Q: What does Meep, on r²SCAN with the gap of HSE06 give for ZnBiRbTe3 (No. 63)?
A: The flat-lens zone efficiency at λ = 532 nm is 10.1 %.